Calculated properties

[LAK on r²SCAN geometries] a-Ga-Zn-O (cation ratio Ga:Zn = 5:1), Ga atom (bonded to 5 O at 1.84 to 2.08 Å), undefected host, quenched structure no. 7 (remark: such values missed their lab check; a learned potential made the glass): ⁷¹Ga quadrupole coupling C_Q (eQV_zz/h) = 22.7 MHz
[HSE06 on r²SCAN geometries] amorphous In-Ga oxide (In:Ga = 1:5), Ga atom (with a share of the trapped electrons; neighbours O at 1.82, 1.92 and 2.02 Å; nearest metal Ga at 2.56 Å; 1.54 Å from the defect) at an O vacancy (charge 0; the missing O was bonded to 3 Ga; nearest metals Ga at 1.5 Å, Ga at 1.8 Å, Ga at 2.4 Å, Ga at 2.9 Å and In at 3.6 Å) (remark: such values missed their lab check; a learned potential made the glass): ⁷¹Ga quadrupole coupling C_Q (eQV_zz/h) = -22.9 MHz, asymmetry ηQ of the quadrupole coupling tensor = 0.75